Within RPBE//r2SCAN+rVV10, the reaction SiHCl(g) + H* → SiH2Cl* (insertion in a surface bond) at a surface Si atom at a step's edge on H-covered Si(001)-2×1 with unrebonded SB steps (4.73 nm² cell) (remark: not checked against measurements) is found to have an adsorption energy prior to reaction, negative for binding of -0.14 eV and a ΔE_rxn from the separated reactants to the product of -1.54 eV.